Calculated properties

Calculations on RbN3 (P4/mmm) (+1.5% biaxial strain in the (100) plane) with PBEsol0 yield a calculated energy gap of 5.62 eV.